First-principles data

## α-cristobalite SiO2(101) surface with a single-silanol density of 4.9 nm⁻², reaction O-SiH3* + N2O → O-SiH2(OH)* + N2 (oxidant's insertion; following O-H* + SiH3(NiPr2) → O-SiH3* + HNiPr2; the grafted Si is bonded to one O of the surface), 1.63 nm² simulation cell
transition-state theory on r2SCAN+rVV10 results
remark: not checked against measurements
log10 of the surface reaction rate constant in s⁻¹, starting from the adsorbed state, at 300 °C: -4.7
log10 of the surface reaction rate constant in s⁻¹, starting from the adsorbed state, at 400 °C: -2.1

## H-covered Si(001)-2×1, reaction GeH3(g) + H* → GeH4(g) (abstraction by a radical) at a surface Si atom, 2.36 nm² cell
transition-state theory on HSE06-D3(BJ)//r2SCAN+rVV10 with a ωB97M-V cluster correction results
remark: r2SCAN+rVV10 missed its lab check on barriers; a barrierless path may exist
base-10 logarithm of the forward reaction rate constant (s⁻¹) from the adsorbed complex at 800 °C: 11.9